crystal & space group & system & theory & perpendicular strain ε$_{⊥}$ along the (001) normal [%] \\
\hline
YZn2Ge & P4/mmm & +2.4% biaxial strain in the (001) plane & r²SCAN & -1.310 \\
CuIn2AsSe2 & I-4m2 & +1.5% biaxial strain in the (001) plane & r²SCAN & -1.940 \\
strontium copper oxide SrCu$_{2}$O$_{2}$ & I4$_{1}$/amd & +1.5% biaxial strain parallel to (001) & r²SCAN & -1.007 \\
CuAuSn & I4/mmm & +1.5% biaxial strain in the (001) plane & r²SCAN & -1.634 \\
Hf3TiPd2 & P4mm & -2.4% biaxial strain in the (001) plane & r²SCAN & 4.104 \\
Na2TlNbO4 & I-42m & -2% biaxial strain in the (001) plane & r²SCAN & 4.023 \\
ordered Mg$_{0.5}$Zn$_{0.5}$O & I4$_{1}$/amd & -1.5% biaxial strain parallel to (001) & r²SCAN & 1.524 \\
Li2ClI & I-42d & +3% biaxial strain in the (001) plane & r²SCAN & -4.175 \\
Pd2AuZn3 & P4/mmm & +1.5% biaxial strain in the (001) plane & r²SCAN & -2.625 \\
Hg2SnSiAs4 & I-4 & +1% biaxial strain in the (001) plane & r²SCAN & -1.203 \\
Ir$_{3}$In$_{2}$Al intermetallic & P4/mmm & +2.4% biaxial strain parallel to (001) & r²SCAN & -2.733 \\
InAl$_{2}$BN$_{4}$ & P$\bar{4}$2m & +3% biaxial strain parallel to (001) & r²SCAN & -3.095 \\
Au2Cu2SnSb & I4mm & -2% biaxial strain in the (001) plane & r²SCAN & 2.783 \\
lanthanum bismuth oxide La$_{2}$BiO$_{2}$ & I4/mmm & -1.6% biaxial strain parallel to (001) & r²SCAN & 1.238 \\
Ge$_{13}$C & I$\bar{4}$m2 & +2% biaxial strain parallel to (001) & r²SCAN & -1.412 \\
rubidium cadmium hydride Rb$_{3}$CdH$_{5}$ & I4/mcm & +0.8% biaxial strain parallel to (001) & r²SCAN & -0.551 \\
SnGe$_{4}$C & I$\bar{4}$m2 & -0.75% biaxial strain parallel to (001) & r²SCAN & 0.603 \\
AgCuZnGeTe4 & I-4 & +0.75% biaxial strain in the (001) plane & r²SCAN & -0.937 \\
magnesium copper hafnium telluride MgCu$_{2}$HfTe$_{4}$ & I$\bar{4}$2m & -3% biaxial strain parallel to (001) & r²SCAN & 3.804 \\
beryllium magnesium cadmium telluride BeMgCd$_{2}$Te$_{4}$ & P$\bar{4}$2m & +0.8% biaxial strain parallel to (001) & r²SCAN & -1.015 \\
calcium cobalt silicide CaCo$_{2}$Si$_{2}$ & I4/mmm & -2.4% biaxial strain parallel to (001) & r²SCAN & 2.070 \\
platinum(II) sulfide & P4$_{2}$/m & +0.75% biaxial strain parallel to (001) & HSE & -0.614 \\
ZrTiPd intermetallic & P4/nmm & +0.8% biaxial strain parallel to (001) & r²SCAN & -1.212 \\
In$_{4}$As$_{2}$PSb & I$\bar{4}$ & +2% biaxial strain parallel to (001) & r²SCAN & -2.184 \\
CaZrHf2O7 & C2 & +2% biaxial strain in the (001) plane & HSE & -1.944 \\
chalcopyrite zinc silicon nitride & - & +0.5% biaxial strain parallel to (001) & r²SCAN & -0.544 \\
D022 TaNi3 & I4/mmm & -3.6% biaxial strain in the (001) plane & r²SCAN & 3.660 \\
YFe$_{2}$GeSi & I4mm & +1.5% biaxial strain parallel to (001) & GGA-PBEsol & -1.514 \\
Si$_{4}$C$_{3}$Ge & Pmm2 & +1% biaxial strain parallel to (001) & r²SCAN & -0.689 \\
Co$_{2}$HfGa intermetallic & P4/mmm & -1.5% biaxial strain parallel to (001) & r²SCAN & 1.767 \\
Ge$_{3}$Si$_{2}$C & I$\bar{4}$m2 & -1% biaxial strain parallel to (001) & r²SCAN & 0.694 \\
niobium molybdenum nitride NbMoN & P4/nmm & -2% biaxial strain parallel to (001) & r²SCAN & 1.405 \\